DFT results

InGaZnO₄ (amorphous), O atom (of a hydroxyl; neighbours Ga at 1.89 Å (which has 4 O), Zn at 2.01 Å (5 O); H at 0.971 Å; 0.97 Å from the defect) at interstitial H (charge +1; as a hydroxyl; nearest metals Zn at 2.2 Å, Ga at 2.4 Å, In at 2.7 Å, Ga at 2.8 Å and In at 2.9 Å) by r²SCAN with half a core hole (remark: such values missed their lab check; a learned potential made the glass) → change in oxygen K-edge X-ray absorption onset energy from that of the same atom without the defect 1.91 eV, O K-edge XAS spectral centroid relative to that of the same atom in the absence of the defect 1.00 eV